Computed values

With DFT-r2SCAN, we obtain for HfH in P4_2/mmc a heat of formation of -0.45 eV/atom.
With r²SCAN+rVV10, we obtain for brannerite-type MgV2O6 in C2/m a heat of formation of -2.70 eV/atom. Experiment gives it a formation enthalpy of -2208.3 kJ/mol (298 K).